We ran r²SCAN+SOC on TaIrCu4 (F-43m, no. 216) and found that its density of states N(E) averaged over approximately EF ± 0.2 eV is 0.201 states/eV per atom.

We ran HSE06 on Al5Sn (Cmmm, no. 65) (in the unit cell of Al5Ge) and found that its density of states N(E) averaged over approximately EF ± 0.2 eV is 0.339 states/eV per atom.

We ran PBEsol on Zr2PtPdSi2 (P-6m2, no. 187) and found that its density of states N(E) averaged over approximately EF ± 0.2 eV is 0.762 states/eV per atom, its Hill-averaged shear modulus GH is 50.49 GPa, its polycrystalline Young's modulus (Hill) is 135.9 GPa, its elastic stiffness constant C11 is 311.8 GPa, its elastic stiffness constant C12 is 143.9 GPa and its elastic stiffness constant C13 is 146.1 GPa.

We ran OFR2 on FeB-type TiB and found that its density of states N(E) averaged over approximately EF ± 0.2 eV is 0.482 states/eV per atom.

When PtPdSi4 (P4/mmm, no. 123) (P = 15 GPa) is calculated with r2SCAN, the density of states N(E) averaged over approximately EF ± 0.2 eV is 0.186 states/eV per atom.

When SrCuIn2Sn (I4mm, no. 107) (in the unit cell of SrAgIn2Sn) is calculated with PBEsol, the density of states N(E) averaged over approximately EF ± 0.2 eV is 0.233 states/eV per atom, the orientationally averaged unscreened plasma frequency is 4.104 eV, the intraband plasma frequency ωp (E ∥ ab) is 4.734 eV, the unscreened plasma frequency along c is 2.389 eV, the ρ0λ averaged over transport directions is 27.01 10⁻¹⁶ Ω m² and the basal-plane ρλ is 20.57 10⁻¹⁶ Ω m².

When Eu2CdBi2 (Cmc21, no. 36) is calculated with r2SCAN, the density of states N(E) averaged over approximately EF ± 0.2 eV is 0.362 states/eV per atom, the spin polarization around the Fermi energy is 99.01 %, the Hill-averaged shear modulus GH is 18.34 GPa, the polycrystalline Young's modulus (Hill) is 45.75 GPa, the maximum atom-resolved spin moment is 6.976 Bohr magnetons and the Poisson's ratio (Voigt–Reuss–Hill average) is 0.247.

We ran HISS on CrGe (P213, no. 198) ((001) in-plane biaxial strain of +1.5%) and found that its density of states N(E) averaged over approximately EF ± 0.2 eV is 0.370 states/eV per atom, its spin polarization around the Fermi energy is -7.38 % and its maximum atom-resolved spin moment is 3.930 Bohr magnetons.